Calculated properties

Pt(001)/ZrSiO₄(101) by r2SCAN+rVV10 with HSE06 band edges => n-type Schottky barrier height 3.55 eV
rutile-type IrO₂(100)/t-ZrO₂(100) interface by r2SCAN+rVV10 with HSE06 band edges (remark: this method failed a lab check: a barrier's change between two metals on one substrate) => n-type Schottky barrier height 2.72 eV, p-type Schottky barrier height 2.97 eV
Zr contact to CdSe(101̄0) by r2SCAN with HSE06 band edges (remark: this method failed a lab check: a barrier's change between two contacts on one III–V crystal; this method failed a lab check: a barrier's change between two nitrides or other such compounds on Si or Ge) => n-type Schottky barrier height -0.351 eV, p-type Schottky barrier height 1.77 eV
Bi contact to SiGe(110) by r2SCAN with HSE06 band edges => n-type Schottky barrier height 0.737 eV, p-type Schottky barrier height 0.297 eV
face-centered cubic Al(110)/orthorhombic NdRhO₃(001) interface by r2SCAN+rVV10 with HSE06 band edges (remark: this method failed a lab check: a barrier's change between two metals on one substrate; 4f levels left out) => n-type Schottky barrier height 0.952 eV, p-type Schottky barrier height 1.31 eV
amorphous Al₀.₅Sn₀.₅O₁.₅N₀.₁₇/GaN by r2SCAN with hybrid band edges (remark: a learned potential made the glass; this method failed a lab check: barrier for electrons) => electron tunneling barrier 0.0510 eV
TiAl contact to ZnS(110) by r2SCAN with HSE06 band edges (remark: this method failed a lab check: a barrier's change between two contacts on one III–V crystal; this method failed a lab check: a barrier's change between two nitrides or other such compounds on Si or Ge) => n-type Schottky barrier height 0.725 eV, p-type Schottky barrier height 2.63 eV
MoN on BAs(001) by r2SCAN with HSE06 band edges (remark: this method failed a lab check: a barrier's change between two contacts on one III–V crystal; this method failed a lab check: a barrier's change between two nitrides or other such compounds on Si or Ge) => n-type Schottky barrier height 1.14 eV, p-type Schottky barrier height 0.622 eV
Nb(110)/Sr-terminated SrZrO₃(010) by r2SCAN+rVV10 with HSE06 band edges => n-type Schottky barrier height 0.918 eV
ZrS₃ monolayer supported on Pt(111) by r2SCAN+rVV10 with HSE06 band edges (remark: this method failed a lab check: a barrier's change between two contacts, against spectra) => n-type Schottky barrier height 0.219 eV, p-type Schottky barrier height 1.80 eV
Pmmn Ag3Sn(001) on R3c LiNbO3(11-20) by r2SCAN+rVV10 with HSE06 band edges (remark: this method failed a lab check: a barrier's change between two metals on one substrate) => n-type Schottky barrier height 0.358 eV, p-type Schottky barrier height 4.68 eV
CoSi contact to GaP(001) by r2SCAN with HSE06 band edges (remark: this method failed a lab check: a barrier's change between two contacts on one III–V crystal; this method failed a lab check: a barrier's change between two nitrides or other such compounds on Si or Ge) => n-type Schottky barrier height 1.25 eV, p-type Schottky barrier height 0.987 eV
anti-ThCr2Si2-type La₂BiO₂(103)/cubic Rb₂S(111) interface by r2SCAN+rVV10 with HSE06 band edges (remark: this method failed a lab check: a barrier's change between two metals on one substrate) => n-type Schottky barrier height 0.477 eV, p-type Schottky barrier height 2.48 eV
tetragonal Y₂BiO₂(001)/tetragonal WO₃(001) interface by r2SCAN+rVV10 with HSE06 band edges (remark: this method failed a lab check: a barrier's change between two metals on one substrate) => n-type Schottky barrier height -1.07 eV, p-type Schottky barrier height 2.73 eV
B1 NdSb(100)/trirutile ZnSb₂O₆(100) interface by r2SCAN+rVV10 with HSE06 band edges (remark: this method failed a lab check: a barrier's change between two metals on one substrate; 4f levels left out) => n-type Schottky barrier height -0.237 eV, p-type Schottky barrier height 3.05 eV
Pnma TiSi(210) on P21/c HfO2(10-1), fit 2 by r2SCAN+rVV10 with HSE06 band edges (remark: this method failed a lab check: a barrier's change between two metals on one substrate) => n-type Schottky barrier height 1.62 eV, p-type Schottky barrier height 4.04 eV